Relaxed structures from a DFT study of these cases:
- the etch step (*GeH)(*Si)2SiH + Cl2(g) → (*GeH)(*Si)SiHCl + *SiCl (Cl2 breaking the Si-Si back bond) on Si0.5Ge0.5(100)-(2×1), with one H on each dimer atom
- the etch step Cl2(g) → Cl (on a further Si) + Cl (on the site's neighbour Si), with the surface's Si-Si parted, and Si-H formed (the first reaction of Cl2 near the Si-Si back bond of (*GeH)(*Si)2SiH) on Si0.5Ge0.5(100)-(2×1), with one H on each dimer atom

They can include metastable forms, forms that only their symmetry keeps from distorting, and reference structures, such as a clean host or a free molecule. Many lattices were held, and may come from another functional. Learned potentials proposed many of the starting structures, and made any amorphous part.

A slab (2 Cl, 28 Ge, 24 H and 28 Si atoms), relaxed in r2SCAN+rVV10 with the first 32 atoms held:
82
Lattice="11.0667 0 0 0 11.0667 0 0 0 27.5" pbc="T T F"
H 3.598 0.842 6.015
H 9.121 0.841 6.005
H 4.704 1.916 6.021
H 10.257 1.954 6.036
H 0.807 3.582 6.037
H 6.372 3.599 6.017
H 1.93 4.685 6.029
H 7.483 4.721 6.046
H 9.133 6.326 6.044
H 3.584 6.371 6
H 4.724 7.489 6.036
H 10.237 7.505 6.044
H 0.831 9.102 6.049
H 6.342 9.119 6.042
H 1.928 10.234 6.017
H 7.467 10.225 6.018
Ge 2.767 0 6.959
Ge 8.3 0 6.959
Si 0 2.767 6.959
Ge 5.533 2.767 6.959
Ge 2.767 5.533 6.959
Si 8.3 5.533 6.959
Si 0 8.3 6.959
Si 5.533 8.3 6.959
Si 1.383 1.383 8.343
Ge 6.917 1.383 8.343
Si 4.15 4.15 8.343
Ge 9.683 4.15 8.343
Si 1.383 6.917 8.343
Si 6.917 6.917 8.343
Ge 4.15 9.683 8.343
Ge 9.683 9.683 8.343
Si 2.722 2.809 9.671
Si 0.053 5.513 9.706
Ge 5.532 5.535 9.725
Ge 2.752 8.28 9.747
Si 8.255 8.302 9.689
Si 5.55 11.047 9.718
Ge -0.001 0.045 9.765
Ge 8.334 2.738 9.792
Ge 4.111 1.383 10.986
Ge 9.666 6.903 10.992
Si 1.367 4.125 11.134
Si 6.934 4.163 11.065
Si 1.394 9.702 11.069
Si 9.717 1.396 11.239
Ge 4.16 6.921 11.23
Ge 6.908 9.667 11.177
Ge 5.529 2.776 12.368
Si 8.275 5.544 12.361
Ge 11.044 8.332 12.382
Si 2.768 11.055 12.365
Si 0.045 2.757 12.582
Ge 2.721 5.491 12.621
Si 5.536 8.308 12.651
Ge 8.346 11.054 12.652
Si 1.458 1.281 13.831
Si 6.989 6.842 13.848
Si 4.083 9.777 13.847
Ge 6.818 1.427 13.935
Ge 9.648 4.242 13.85
Ge 1.283 6.986 13.94
Ge 4.215 4.074 13.956
Si 9.779 9.612 13.95
Si 4.992 0.45 15.132
Ge 7.762 3.338 15.122
Si 6.048 5.093 15.118
Ge 8.79 7.777 15.145
Ge 2.267 8.877 15.136
Si 0.513 10.596 15.096
Ge 3.254 2.173 15.163
Si 10.523 6.05 15.153
H 5.35 0.031 16.517
H 5.726 5.49 16.519
H 10.861 5.638 16.546
H 0.204 11.012 16.491
H 2.82 2.519 16.604
H 8.18 3.018 16.605
H 8.343 8.124 16.579
H 2.675 8.533 16.586
Cl 8.532 1.129 17.413
Cl 8.938 10.467 18.438

A slab (2 Cl, 28 Ge, 24 H and 28 Si atoms), relaxed in r2SCAN+rVV10 with the first 32 atoms held:
82
Lattice="11.0667 0 0 0 11.0667 0 0 0 27.5" pbc="T T F"
H 3.598 0.842 6.015
H 9.121 0.841 6.005
H 4.704 1.916 6.021
H 10.257 1.954 6.036
H 0.807 3.582 6.037
H 6.372 3.599 6.017
H 1.93 4.685 6.029
H 7.483 4.721 6.046
H 9.133 6.326 6.044
H 3.584 6.371 6
H 4.724 7.489 6.036
H 10.237 7.505 6.044
H 0.831 9.102 6.049
H 6.342 9.119 6.042
H 1.928 10.234 6.017
H 7.467 10.225 6.018
Ge 2.767 0 6.959
Ge 8.3 0 6.959
Si 0 2.767 6.959
Ge 5.533 2.767 6.959
Ge 2.767 5.533 6.959
Si 8.3 5.533 6.959
Si 0 8.3 6.959
Si 5.533 8.3 6.959
Si 1.383 1.383 8.343
Ge 6.917 1.383 8.343
Si 4.15 4.15 8.343
Ge 9.683 4.15 8.343
Si 1.383 6.917 8.343
Si 6.917 6.917 8.343
Ge 4.15 9.683 8.343
Ge 9.683 9.683 8.343
Si 2.722 2.808 9.671
Si 0.053 5.513 9.706
Ge 5.532 5.535 9.726
Ge 2.752 8.281 9.747
Si 8.256 8.301 9.689
Si 5.551 11.046 9.719
Ge 0 0.045 9.765
Ge 8.334 2.739 9.792
Ge 4.111 1.382 10.985
Ge 9.667 6.903 10.992
Si 1.367 4.124 11.134
Si 6.933 4.163 11.065
Si 1.394 9.702 11.07
Si 9.718 1.396 11.239
Ge 4.161 6.921 11.23
Ge 6.91 9.667 11.177
Ge 5.528 2.775 12.367
Si 8.274 5.545 12.361
Ge 11.044 8.331 12.383
Si 2.768 11.054 12.367
Si 0.045 2.756 12.583
Ge 2.722 5.491 12.619
Si 5.537 8.309 12.651
Ge 8.349 11.054 12.652
Si 1.459 1.28 13.833
Ge 9.648 4.244 13.849
Si 6.99 6.843 13.848
Si 4.084 9.778 13.848
Ge 6.819 1.427 13.934
Ge 1.285 6.984 13.939
Ge 4.213 4.072 13.956
Si 9.781 9.612 13.952
Si 4.994 0.449 15.133
Ge 7.759 3.342 15.115
Si 6.044 5.097 15.117
Ge 8.792 7.777 15.148
Ge 2.269 8.874 15.136
Si 0.515 10.594 15.098
Ge 3.255 2.171 15.166
Si 10.525 6.05 15.154
H 5.353 0.029 16.517
H 5.724 5.491 16.519
H 10.864 5.634 16.545
H 0.204 11.011 16.493
H 2.822 2.52 16.606
H 8.176 3.026 16.602
H 8.343 8.121 16.581
H 2.677 8.528 16.586
Cl 8.518 1.162 17.374
Cl 8.901 10.488 18.399

A slab (2 Cl, 28 Ge, 24 H and 28 Si atoms), relaxed in r2SCAN+rVV10 with the first 32 atoms held:
82
Lattice="11.0667 0 0 0 11.0667 0 0 0 27.5" pbc="T T F"
H 3.598 0.842 6.015
H 9.121 0.841 6.005
H 4.704 1.916 6.021
H 10.257 1.954 6.036
H 0.807 3.582 6.037
H 6.372 3.599 6.017
H 1.93 4.685 6.029
H 7.483 4.721 6.046
H 9.133 6.326 6.044
H 3.584 6.371 6
H 4.724 7.489 6.036
H 10.237 7.505 6.044
H 0.831 9.102 6.049
H 6.342 9.119 6.042
H 1.928 10.234 6.017
H 7.467 10.225 6.018
Ge 2.767 0 6.959
Ge 8.3 0 6.959
Si 0 2.767 6.959
Ge 5.533 2.767 6.959
Ge 2.767 5.533 6.959
Si 8.3 5.533 6.959
Si 0 8.3 6.959
Si 5.533 8.3 6.959
Si 1.383 1.383 8.343
Ge 6.917 1.383 8.343
Si 4.15 4.15 8.343
Ge 9.683 4.15 8.343
Si 1.383 6.917 8.343
Si 6.917 6.917 8.343
Ge 4.15 9.683 8.343
Ge 9.683 9.683 8.343
Si 2.72 2.807 9.668
Si 0.046 5.524 9.716
Ge 5.545 5.522 9.716
Ge 2.739 8.292 9.749
Si 8.272 8.287 9.686
Si 5.562 11.041 9.715
Ge 0.009 0.038 9.769
Ge 8.333 2.731 9.797
Ge 4.133 1.392 10.972
Ge 9.694 6.939 11.028
Si 1.356 4.112 11.13
Si 6.937 4.161 11.073
Si 1.348 9.662 11.105
Si 9.707 1.37 11.242
Ge 4.149 6.902 11.191
Ge 6.943 9.673 11.163
Si 2.762 0.008 12.325
Ge 5.501 2.803 12.383
Si 8.299 5.539 12.351
Ge 10.875 8.492 12.507
Si 0.027 2.735 12.58
Ge 2.685 5.52 12.593
Si 5.601 8.246 12.585
Ge 8.366 11.023 12.696
Si 3.953 9.556 13.658
Si 1.451 1.249 13.82
Ge 6.886 1.509 13.926
Ge 4.202 4.156 13.938
Ge 9.641 4.224 13.853
Si 7.027 6.825 13.851
Ge 1.201 7.001 13.854
Si 9.611 9.792 14.38
H 4.818 10.431 14.711
Ge 3.15 2.309 15.135
Si 6.053 5.116 15.124
Ge 2.254 8.784 15.128
Ge 7.774 3.382 15.194
Si 10.547 6.003 15.15
Ge 8.805 7.696 15.23
Si 0.609 10.58 15.184
Si 5.074 0.857 15.318
Cl 8.555 10.937 16.091
H 5.693 5.542 16.507
H 10.949 5.572 16.52
H 2.83 8.417 16.511
H 2.712 2.601 16.585
H 8.157 3.011 16.638
H 0.538 11.057 16.592
H 8.287 7.838 16.677
Cl 5.309 0.281 17.267

A slab (2 Cl, 28 Ge, 24 H and 28 Si atoms), relaxed in r2SCAN+rVV10 with the first 32 atoms held:
82
Lattice="11.0667 0 0 0 11.0667 0 0 0 27.5" pbc="T T F"
H 3.598 0.842 6.015
H 9.121 0.841 6.005
H 4.704 1.916 6.021
H 10.257 1.954 6.036
H 0.807 3.582 6.037
H 6.372 3.599 6.017
H 1.93 4.685 6.029
H 7.483 4.721 6.046
H 9.133 6.326 6.044
H 3.584 6.371 6
H 4.724 7.489 6.036
H 10.237 7.505 6.044
H 0.831 9.102 6.049
H 6.342 9.119 6.042
H 1.928 10.234 6.017
H 7.467 10.225 6.018
Ge 2.767 0 6.959
Ge 8.3 0 6.959
Si 0 2.767 6.959
Ge 5.533 2.767 6.959
Ge 2.767 5.533 6.959
Si 8.3 5.533 6.959
Si 0 8.3 6.959
Si 5.533 8.3 6.959
Si 1.383 1.383 8.343
Ge 6.917 1.383 8.343
Si 4.15 4.15 8.343
Ge 9.683 4.15 8.343
Si 1.383 6.917 8.343
Si 6.917 6.917 8.343
Ge 4.15 9.683 8.343
Ge 9.683 9.683 8.343
Si 2.725 2.808 9.675
Si 0.054 5.512 9.705
Ge 5.533 5.533 9.727
Ge 2.753 8.28 9.744
Si 8.255 8.304 9.689
Si 5.548 11.048 9.719
Ge 11.063 0.046 9.764
Ge 8.332 2.741 9.792
Ge 4.117 1.386 10.994
Ge 9.665 6.902 10.988
Si 1.368 4.124 11.136
Si 6.931 4.16 11.071
Si 1.398 9.705 11.062
Si 9.713 1.397 11.238
Ge 4.16 6.92 11.228
Ge 6.905 9.668 11.178
Ge 5.54 2.767 12.387
Si 8.278 5.545 12.36
Ge 11.054 8.328 12.369
Si 2.765 11.056 12.366
Si 0.039 2.759 12.58
Ge 2.73 5.488 12.621
Si 5.529 8.312 12.651
Ge 8.334 11.063 12.654
Si 1.452 1.283 13.829
Si 6.97 6.83 13.843
Si 4.077 9.78 13.85
Ge 9.63 4.23 13.852
Ge 1.292 6.988 13.936
Si 9.787 9.618 13.921
Ge 6.827 1.431 13.975
Ge 4.222 4.074 13.963
Si 4.98 0.45 15.14
Si 6.063 5.076 15.13
Si 10.542 6.028 15.14
Ge 8.814 7.759 15.079
Ge 2.262 8.88 15.143
Si 0.504 10.597 15.093
Ge 3.247 2.176 15.161
Ge 7.783 3.329 15.184
H 5.294 0.03 16.533
H 5.725 5.499 16.52
H 10.859 5.647 16.546
H 0.159 11.017 16.481
H 2.812 2.52 16.602
H 8.214 3.019 16.632
H 8.378 8.104 16.553
H 2.667 8.533 16.593
Cl 8.061 9.955 17.377
Cl 7.683 0.61 18.431

A slab (2 Cl, 28 Ge, 24 H and 28 Si atoms), relaxed in r2SCAN+rVV10 with the first 32 atoms held:
82
Lattice="11.0667 0 0 0 11.0667 0 0 0 27.5" pbc="T T F"
H 3.598 0.842 6.015
H 9.121 0.841 6.005
H 4.704 1.916 6.021
H 10.257 1.954 6.036
H 0.807 3.582 6.037
H 6.372 3.599 6.017
H 1.93 4.685 6.029
H 7.483 4.721 6.046
H 9.133 6.326 6.044
H 3.584 6.371 6
H 4.724 7.489 6.036
H 10.237 7.505 6.044
H 0.831 9.102 6.049
H 6.342 9.119 6.042
H 1.928 10.234 6.017
H 7.467 10.225 6.018
Ge 2.767 0 6.959
Ge 8.3 0 6.959
Si 0 2.767 6.959
Ge 5.533 2.767 6.959
Ge 2.767 5.533 6.959
Si 8.3 5.533 6.959
Si 0 8.3 6.959
Si 5.533 8.3 6.959
Si 1.383 1.383 8.343
Ge 6.917 1.383 8.343
Si 4.15 4.15 8.343
Ge 9.683 4.15 8.343
Si 1.383 6.917 8.343
Si 6.917 6.917 8.343
Ge 4.15 9.683 8.343
Ge 9.683 9.683 8.343
Si 2.722 2.809 9.672
Si 0.054 5.513 9.705
Ge 5.532 5.534 9.726
Ge 2.753 8.28 9.746
Si 8.257 8.301 9.689
Si 5.551 11.046 9.718
Ge 11.065 0.046 9.765
Ge 8.333 2.739 9.792
Ge 4.116 1.387 10.986
Ge 9.665 6.9 10.991
Si 1.367 4.126 11.136
Si 6.935 4.163 11.067
Si 1.394 9.702 11.067
Si 9.717 1.398 11.239
Ge 4.16 6.92 11.23
Ge 6.909 9.666 11.176
Ge 5.532 2.776 12.374
Si 8.279 5.541 12.363
Ge 11.048 8.326 12.378
Si 2.772 11.054 12.36
Si 0.037 2.766 12.584
Ge 2.725 5.49 12.625
Si 5.54 8.304 12.648
Ge 8.343 11.059 12.65
Si 1.466 1.293 13.82
Si 6.989 6.834 13.846
Si 4.089 9.776 13.838
Ge 6.827 1.438 13.944
Ge 9.634 4.24 13.865
Ge 1.282 6.984 13.945
Si 9.774 9.606 13.938
Ge 4.223 4.077 13.963
Si 4.995 0.449 15.123
Si 6.065 5.082 15.124
Ge 8.784 7.778 15.144
Ge 2.28 8.873 15.131
Si 0.524 10.589 15.06
Ge 3.259 2.173 15.162
Ge 7.777 3.325 15.175
Si 10.52 6.052 15.162
H 5.346 0.027 16.511
H 5.719 5.499 16.515
H 0.197 11.038 16.46
H 2.814 2.503 16.605
H 8.185 2.979 16.626
H 10.862 5.649 16.556
H 8.315 8.137 16.569
H 2.687 8.547 16.584
Cl 10.84 9.259 17.958
Cl 10.348 7.79 19.244

A slab (2 Cl, 28 Ge, 24 H and 28 Si atoms), relaxed in r2SCAN+rVV10 with the first 32 atoms held:
82
Lattice="11.0667 0 0 0 11.0667 0 0 0 27.5" pbc="T T F"
H 3.598 0.842 6.015
H 9.121 0.841 6.005
H 4.704 1.916 6.021
H 10.257 1.954 6.036
H 0.807 3.582 6.037
H 6.372 3.599 6.017
H 1.93 4.685 6.029
H 7.483 4.721 6.046
H 9.133 6.326 6.044
H 3.584 6.371 6
H 4.724 7.489 6.036
H 10.237 7.505 6.044
H 0.831 9.102 6.049
H 6.342 9.119 6.042
H 1.928 10.234 6.017
H 7.467 10.225 6.018
Ge 2.767 0 6.959
Ge 8.3 0 6.959
Si 0 2.767 6.959
Ge 5.533 2.767 6.959
Ge 2.767 5.533 6.959
Si 8.3 5.533 6.959
Si 0 8.3 6.959
Si 5.533 8.3 6.959
Si 1.383 1.383 8.343
Ge 6.917 1.383 8.343
Si 4.15 4.15 8.343
Ge 9.683 4.15 8.343
Si 1.383 6.917 8.343
Si 6.917 6.917 8.343
Ge 4.15 9.683 8.343
Ge 9.683 9.683 8.343
Si 2.722 2.809 9.672
Si 0.054 5.513 9.705
Ge 5.532 5.534 9.726
Ge 2.753 8.28 9.746
Si 8.257 8.301 9.689
Si 5.551 11.046 9.718
Ge 11.065 0.046 9.765
Ge 8.333 2.739 9.792
Ge 4.116 1.387 10.986
Ge 9.666 6.9 10.992
Si 1.367 4.126 11.137
Si 6.935 4.164 11.066
Si 1.395 9.702 11.067
Si 9.717 1.398 11.239
Ge 4.16 6.92 11.23
Ge 6.91 9.665 11.175
Ge 5.533 2.776 12.372
Si 8.279 5.541 12.361
Ge 11.05 8.325 12.379
Si 2.772 11.054 12.361
Si 0.038 2.765 12.585
Ge 2.725 5.49 12.625
Si 5.541 8.304 12.648
Ge 8.344 11.057 12.65
Si 1.465 1.291 13.823
Si 6.989 6.834 13.845
Si 4.09 9.776 13.837
Ge 6.828 1.437 13.942
Ge 9.634 4.239 13.861
Ge 1.283 6.982 13.945
Si 9.775 9.604 13.939
Ge 4.225 4.077 13.962
Si 4.997 0.449 15.122
Si 6.067 5.082 15.124
Ge 8.784 7.775 15.143
Ge 2.283 8.87 15.131
Si 0.524 10.586 15.065
Ge 3.261 2.173 15.161
Ge 7.777 3.324 15.171
Si 10.521 6.049 15.16
H 5.347 0.027 16.51
H 5.726 5.499 16.516
H 0.191 11.036 16.462
H 2.821 2.509 16.604
H 8.183 2.977 16.622
H 10.86 5.643 16.554
H 8.316 8.136 16.568
H 2.697 8.543 16.581
Cl 10.884 9.204 17.974
Cl 10.435 7.739 19.281

A slab (2 Cl, 28 Ge, 24 H and 28 Si atoms), relaxed in r2SCAN+rVV10 with the first 32 atoms held:
82
Lattice="11.0667 0 0 0 11.0667 0 0 0 27.5" pbc="T T F"
H 3.598 0.842 6.015
H 9.121 0.841 6.005
H 4.704 1.916 6.021
H 10.257 1.954 6.036
H 0.807 3.582 6.037
H 6.372 3.599 6.017
H 1.93 4.685 6.029
H 7.483 4.721 6.046
H 9.133 6.326 6.044
H 3.584 6.371 6
H 4.724 7.489 6.036
H 10.237 7.505 6.044
H 0.831 9.102 6.049
H 6.342 9.119 6.042
H 1.928 10.234 6.017
H 7.467 10.225 6.018
Ge 2.767 0 6.959
Ge 8.3 0 6.959
Si 0 2.767 6.959
Ge 5.533 2.767 6.959
Ge 2.767 5.533 6.959
Si 8.3 5.533 6.959
Si 0 8.3 6.959
Si 5.533 8.3 6.959
Si 1.383 1.383 8.343
Ge 6.917 1.383 8.343
Si 4.15 4.15 8.343
Ge 9.683 4.15 8.343
Si 1.383 6.917 8.343
Si 6.917 6.917 8.343
Ge 4.15 9.683 8.343
Ge 9.683 9.683 8.343
Si 2.724 2.808 9.672
Si 0.054 5.514 9.707
Ge 5.533 5.534 9.724
Ge 2.751 8.28 9.748
Si 8.257 8.303 9.688
Si 5.552 11.046 9.719
Ge 11.063 0.045 9.764
Ge 8.333 2.738 9.792
Ge 4.118 1.386 10.987
Ge 9.665 6.906 10.994
Si 1.367 4.123 11.133
Si 6.933 4.162 11.066
Si 1.389 9.703 11.069
Si 9.714 1.392 11.239
Ge 4.164 6.921 11.227
Ge 6.913 9.668 11.179
Ge 5.537 2.772 12.376
Si 8.278 5.543 12.357
Ge 11.045 8.33 12.391
Si 2.769 11.055 12.358
Si 0.039 2.757 12.577
Ge 2.729 5.487 12.614
Si 5.543 8.306 12.648
Ge 8.343 11.058 12.664
Si 1.46 1.284 13.82
Ge 9.634 4.231 13.845
Si 6.989 6.834 13.845
Si 4.088 9.777 13.833
Ge 1.292 6.978 13.937
Ge 6.827 1.44 13.957
Ge 4.223 4.077 13.958
Si 9.775 9.613 13.973
Si 4.985 0.45 15.121
Si 6.065 5.082 15.12
Si 10.539 6.026 15.14
Ge 8.801 7.745 15.147
Ge 2.285 8.864 15.127
Si 0.54 10.591 15.091
Ge 3.253 2.175 15.154
Ge 7.78 3.335 15.168
H 5.302 0.016 16.51
H 5.729 5.491 16.515
H 10.874 5.621 16.536
H 0.268 11.011 16.494
H 2.824 2.51 16.601
H 8.204 3.035 16.621
H 8.363 8.044 16.595
H 2.69 8.53 16.581
Cl 8.439 10.969 16.934
Cl 7.454 0.796 18.439

A slab (2 Cl, 28 Ge, 24 H and 28 Si atoms), relaxed in r2SCAN+rVV10 with the first 32 atoms held:
82
Lattice="11.0667 0 0 0 11.0667 0 0 0 27.5" pbc="T T F"
H 3.598 0.842 6.015
H 9.121 0.841 6.005
H 4.704 1.916 6.021
H 10.257 1.954 6.036
H 0.807 3.582 6.037
H 6.372 3.599 6.017
H 1.93 4.685 6.029
H 7.483 4.721 6.046
H 9.133 6.326 6.044
H 3.584 6.371 6
H 4.724 7.489 6.036
H 10.237 7.505 6.044
H 0.831 9.102 6.049
H 6.342 9.119 6.042
H 1.928 10.234 6.017
H 7.467 10.225 6.018
Ge 2.767 0 6.959
Ge 8.3 0 6.959
Si 0 2.767 6.959
Ge 5.533 2.767 6.959
Ge 2.767 5.533 6.959
Si 8.3 5.533 6.959
Si 0 8.3 6.959
Si 5.533 8.3 6.959
Si 1.383 1.383 8.343
Ge 6.917 1.383 8.343
Si 4.15 4.15 8.343
Ge 9.683 4.15 8.343
Si 1.383 6.917 8.343
Si 6.917 6.917 8.343
Ge 4.15 9.683 8.343
Ge 9.683 9.683 8.343
Si 2.738 2.788 9.658
Ge 5.53 5.533 9.719
Si 0.033 5.559 9.673
Si 8.257 8.311 9.698
Ge -0.001 0.034 9.764
Ge 8.345 2.715 9.792
Ge 2.746 8.284 9.752
Si 5.546 11.045 9.76
Si 6.926 4.136 11.035
Si 1.395 4.187 11.008
Ge 9.66 6.92 11.015
Ge 4.055 1.347 11.056
Si 1.358 9.675 11.089
Ge 4.172 6.938 11.218
Ge 6.961 9.682 11.228
Si 9.742 1.377 11.253
Si 8.239 5.537 12.321
Ge 5.564 2.722 12.362
Si 0.059 2.894 12.412
Ge 0.013 8.286 12.457
Si 2.644 11.018 12.469
Ge 2.763 5.44 12.554
Si 5.528 8.33 12.65
Ge 8.455 11.019 12.78
Si 1.474 1.59 13.76
Ge 9.61 4.217 13.766
Si 6.93 6.797 13.808
Ge 4.275 4.07 13.912
Ge 1.331 6.848 13.927
Si 4.052 9.762 13.885
Ge 6.847 1.4 13.968
Si 9.855 9.469 14.142
Si 4.98 0.454 15.141
Ge 7.793 3.316 15.142
Si 6.071 5.06 15.106
Si 10.513 5.943 15.11
Ge 8.725 7.616 15.118
Cl 10.983 1.291 15.156
Ge 3.306 2.231 15.152
Ge 2.512 8.541 15.241
Si 0.385 9.372 15.987
H 5.309 0.053 16.539
H 5.711 5.483 16.49
H 10.838 5.488 16.491
H 3.203 7.905 16.471
H 2.811 2.598 16.564
H 8.262 3.01 16.582
H 8.316 7.943 16.572
H 11.018 8.089 16.616
Cl 0.414 10.556 17.688

A slab (2 Cl, 28 Ge, 24 H and 28 Si atoms), relaxed in r2SCAN+rVV10 with the first 32 atoms held:
82
Lattice="11.0667 0 0 0 11.0667 0 0 0 27.5" pbc="T T F"
H 3.598 0.842 6.015
H 9.121 0.841 6.005
H 4.704 1.916 6.021
H 10.257 1.954 6.036
H 0.807 3.582 6.037
H 6.372 3.599 6.017
H 1.93 4.685 6.029
H 7.483 4.721 6.046
H 9.133 6.326 6.044
H 3.584 6.371 6
H 4.724 7.489 6.036
H 10.237 7.505 6.044
H 0.831 9.102 6.049
H 6.342 9.119 6.042
H 1.928 10.234 6.017
H 7.467 10.225 6.018
Ge 2.767 0 6.959
Ge 8.3 0 6.959
Si 0 2.767 6.959
Ge 5.533 2.767 6.959
Ge 2.767 5.533 6.959
Si 8.3 5.533 6.959
Si 0 8.3 6.959
Si 5.533 8.3 6.959
Si 1.383 1.383 8.343
Ge 6.917 1.383 8.343
Si 4.15 4.15 8.343
Ge 9.683 4.15 8.343
Si 1.383 6.917 8.343
Si 6.917 6.917 8.343
Ge 4.15 9.683 8.343
Ge 9.683 9.683 8.343
Si 2.709 2.809 9.677
Ge 5.534 5.538 9.717
Si 8.298 8.279 9.671
Si 5.518 11.062 9.686
Ge 0.007 0.045 9.767
Ge 8.344 2.735 9.791
Si 0.05 5.524 9.756
Ge 2.742 8.277 9.756
Ge 4.104 1.394 10.991
Si 6.957 4.183 11.045
Ge 6.879 9.632 11.031
Ge 9.716 6.984 11.097
Si 1.409 9.725 11.09
Si 9.717 1.378 11.242
Si 1.34 4.068 11.182
Ge 4.143 6.896 11.223
Ge 5.501 2.837 12.328
Si 8.329 5.52 12.364
Si 2.826 11.015 12.393
Si 5.624 8.263 12.545
Ge 8.194 11.061 12.489
Ge 2.676 5.49 12.623
Ge 0.003 8.513 12.568
Si 0.046 2.652 12.688
Ge 6.819 1.502 13.842
Si 6.976 6.773 13.805
Si 4.286 9.747 13.752
Ge 4.182 4.076 13.943
Ge 9.67 4.229 13.9
Si 1.515 1.114 13.962
Ge 1.342 7.04 14.002
Si 9.414 9.698 14.01
Si 5.091 0.447 15.078
Ge 7.759 3.335 15.15
Si 6.026 5.065 15.101
Ge 3.324 2.14 15.165
Si 10.541 6.084 15.174
Ge 8.712 7.717 15.152
Ge 2.795 8.629 15.187
Cl 9.361 0.192 15.505
H 0.043 9.476 15.508
Si 1.224 10.385 15.573
H 5.499 0.01 16.444
H 5.699 5.518 16.484
H 3.435 8.078 16.477
H 2.957 2.509 16.616
H 8.106 2.925 16.598
H 10.833 5.697 16.585
H 8.24 8.063 16.58
Cl 1.281 0.043 17.505
